Simulation summary

crystal  case  method  remark  ⁷¹Ga quadrupolar coupling constant C_Q [MHz]
amorphous In-Ga-O with In:Ga = 1:5  Ga atom (bonded to 4 O; 2.33 Å from the defect) at interstitial H (charge +1; as a hydroxyl; nearest metals Ga at 2.3 Å, Ga at 2.6 Å, Ga at 2.6 Å, Ga at 2.7 Å and Ga at 2.9 Å)  LAK on r²SCAN geometries  such values missed their lab check; a learned potential made the glass  4.6
a-InGaZnO4 (low density, 5.24 g/cc)  Ga atom (bonded to 4 O at 1.81 to 1.86 Å) (the lower in coupling of 2 such), no defects, quench #8  r²SCAN with semicore states  such values missed their lab check; a learned potential made the glass  -7.5